Simulation summary

MgCd$_{2}$ZnSO$_{3}$ [Pm]; GGA-PBE; average volume per atom: 17.1 Å³/atom